First-principles data

1. Zr4CuAs [P4/mcc]: r2SCAN meta-GGA density of states within about 0.4 eV of the Fermi level 0.842 states/eV per atom
2. LaScZr2P4 [P21/m], (2+2) SL: SG4 density of states within about 0.4 eV of the Fermi level 0.339 states/eV per atom
3. NbSeS [C2/m]: rMS-RPBEl density of states within about 0.4 eV of the Fermi level 0.520 states/eV per atom
4. VZnAlGa [I-4m2], 1 + 1 superlattice: WC density of states within about 0.4 eV of the Fermi level 0.600 states/eV per atom